Simulation summary

We ran LDA on CsNaGe2Br6 in Pm (remark: doubtful) and found that its hole effective mass (harmonic mean over directions) is 1.930 m_0. We ran GGA-PBEsol on Ba2BiTaO6 in R-3 (remark: doubtful) and found that its hole effective mass (harmonic mean over directions) is 0.403 m_0.